DFT results

K2HgSnI6 [R3] by r2SCAN+rVV10 -> field gradient Vzz (Hg) 47.7 ×10²¹ V/m², field gradient's asymmetry (Hg) 0.00, quadrupole coupling size (Hg) 446 MHz, highest NQR line (Hg) 223 MHz
Sc6IrIn5 [Immm] by r²SCAN -> field gradient Vzz (Ir) -11.8 ×10²¹ V/m², field gradient's asymmetry (Ir) 0.42, quadrupole coupling size (Ir) 234 MHz, highest NQR line (Ir) 120 MHz